Simulation summary

SiO2/Si(001) (model 2), Si dangling bond (backed by three Si, a model of the Pb1 centre) near the interface, 1.1 Å into the Si from interface 2, total charge 0, reaction: Si• + HF → Si-F + H by HISS (remark: one path at one site in one model; the released atom ends up bonded, not free; an end point may not be fully relaxed; not checked against measurements) -> initial-state energy relative to the isolated neutral dangling bond and gas-phase HF 0.02 eV, apparent reaction barrier measured from the isolated neutral dangling bond and gaseous HF 1.50 eV